Calculated properties

Si7C in Pm, point defect Mg_Si (site 2 of 7), 1/28 substitution by hybrid DFT (HSE06) (remark: doubtful: it includes the strain energy of another functional's geometry) -> substitution energy 1.41 eV
intermetallic RuCuAl3 in I4mm by MACE-MPA-0 (machine-learned potential) -> elastic constant C44 89.26 GPa, Poisson's ratio (Hill average) 0.292, longitudinal speed of sound in a polycrystal 6.507 km/s, transverse speed of sound in a polycrystal 3.527 km/s, elastic Debye temperature 491.0 K
chromium hafnium vanadium nitride Cr2HfVN4 in R3m, (11-20) slab, 6.0 Å thick film by DFT (r2SCAN) (remark: doubtful) -> mean distance to the nearest neighbour 1.970 Å, distance between the film's outermost nuclei 4.682 Å, shortest distance between two atoms 1.822 Å
intermetallic Hf3Rh2In3 in P31m by DFT (r2SCAN) -> lattice constant a 7.426 Å, lattice constant c 3.280 Å
technetium phosphide TcP3 in Pnma, (010) slab, 7.7 Å thick film by DFT (PBEsol) -> surface energy 1.72 J/m²
gray As, freestanding sheet, 1-layer by HSE06+D3(BJ) -> calculated band gap 2.36 eV [experiment: bulk As (amorphous): band gap = 1.18 eV (300 K)]
Rh4As4TeSe3 in R3 by PET-OMAD-S (machine-learned potential) -> shear modulus (Hill average) 72.72 GPa, Young's modulus (Hill average) 185.0 GPa, highest zone-centre vibration of the computed cell 279.2 cm⁻¹, energy of mixing from RhAsTe and RhAsSe in the P213 structure 17.83 meV/atom, Poisson's ratio (Hill average) 0.272, longitudinal speed of sound in a polycrystal 5.284 km/s
Sr2Rh5Zn5 in Pmmm, Eu substituting for Sr (next to 12 Rh and 6 Zn), 1 in 4 by hybrid DFT (HSE06) -> density of states within about 0.4 eV of the Fermi level 0.379 states/eV per atom, spin polarisation near the Fermi level 9.27 %, net spin moment of the cell 6.963 μB, largest spin moment on one atom 6.903 μB
Li2HCl in R-3m, (11-20) surface, 15.0 Å film by DFT (LDA) (remark: doubtful: it includes the strain energy of another functional's geometry) -> surface energy 0.41 J/m²
intermetallic CaZnGa3 in I-4m2 by DFT (PBEsol) -> volume 18.7 Å³ per atom
intermetallic Rh4PdAl5 in P4/mmm, (110) slab, 8.3 Å thick film by DFT (r2SCAN) -> work function 4.83 eV
ordered Mn3Ge0.5Si0.5 in Pm-3 by hybrid DFT (HSE06) -> calculated band gap 0.00 eV
ordered In0.25Ga0.75Se in Pmm2, point defect V_Se[0] (site 1 of 4), calculated in a cell of 32 atoms by rVV10 -> calculated widest gap near the Fermi level 0.384 eV, calculated gap between filled and empty levels 0.384 eV
sodium iron bismuth oxide NaFe2BiO6 in R3, point defect V_Bi[0], calculated in a cell of 40 atoms by N12-SX -> calculated gap between filled and empty levels 0.000 eV, net spin moment of the cell 29 μB, largest spin moment on one atom 3.191 μB
La2PdIn2 in C2/m, (010) surface, 6.0 Å film by DFT (r2SCAN) -> density of states within about 0.2 eV of the Fermi level 0.730 states/eV per atom
BaZn2Sb2 in P4/nmm, (100) surface, 7.6 Å film by hybrid DFT (HSE06) (remark: doubtful: it includes the strain energy of another functional's geometry) -> surface energy 0.39 J/m²
intermetallic HfCuZn in P-6m2, point defect Cu_Hf[0], calculated in a cell of 36 atoms by DFT (r2SCAN) -> mean outward shift of the defect site's first shell of neighbours -0.043 Å, largest shift of a host atom 0.131 Å
intermetallic Au8Ag, (110)-oriented slab, thickness ≈ 12 Å, indexed as {100} in the underlying cubic cell, Pd substituted for the outermost Au by DFT (PBEsol) -> work function 5.15 eV
intermetallic Co2PtNi3Al6 in P2/m, (100) slab, 12.2 Å thick film by AM05 -> net magnetic moment 0.00 μB per atom
Sn3GeS3Se5 in Pm, point defect Ta_Sn (next to 2 S and 4 Se), 1/6 substitution by r²SCAN+rVV10 (remark: doubtful: the moment doesn't fit the electron count, so bands are partly filled on this k-mesh) -> calculated widest gap near the Fermi level 0.285 eV, calculated gap between filled and empty levels 0.000 eV
RbKSrCr2O8 in R3m by DFT (PBEsol) (remark: doubtful: the cell and its end members may not have kept one structure) -> energy of mixing from K2SrCr2O8 and Rb2SrCr2O8 in the R-3m structure 2.455 meV/atom
LiNbFeSn in F-43m, (110) surface, 6.5 Å film by DFT (PBEsol) -> largest spin moment on one atom 1.761 μB
Ti2Ge, (10-10) film, about 12 Å thick, with W for the outermost Ti by mBEEF -> density of states within about 0.2 eV of the Fermi level 0.694 states/eV per atom
intermetallic Pt2Pd in I4/mmm, (110) slab, 9.8 Å thick film by MS-B86bl -> work function 5.33 eV